compound, space group, method, energy of mixing from LiCd2ScTe4 and LiMg2ScTe4 in the I-42m structure [meV/atom]
LiMgCdScTe4, C2, PET-OMat-S (machine-learned potential), 0.464